{"compound": "adsorbate-free Au(111)", "system": "surface Au atom (bonded to 9 Au, and to Cl of the adsorbate; level with the adsorbate-free surface's top heavy atom; one of 3 alike) beside the adsorbed product of the step MoO2Cl2 → MoO2Cl* + Cl*, θ = 0.86 nm⁻²", "method": "PBEsol ΔSCF on r2SCAN+rVV10 geometries", "remark": "its lab check passed, but had no case like this; the real surface's full reconstruction is left out; the product may have lower forms", "core-level Au 4f7/2 binding energy (from the Fermi level, calibrated to one measured line) [eV]": 83.56, "core-level Au 4f7/2 binding-energy shift (relative to the substrate's own line) [eV]": -0.38}